Simulation summary

Within PBEsol+D3(BJ), BaSrGeAs$_{2}$ (P2$_{1}$) is found to have an E$_{mix}$ (ref. Ba$_{2}$GeAs$_{2}$ and Sr$_{2}$GeAs$_{2}$, both P21/c) of 8.979 meV/atom.